DFT results

intermetallic Al5In3 (Amm2, #38) by rev-vdW-DF2 (remark: doubtful: it includes the strain energy of another functional's geometry) → mixing energy relative to Al and In in the P63/mmc structure 138.9 meV/atom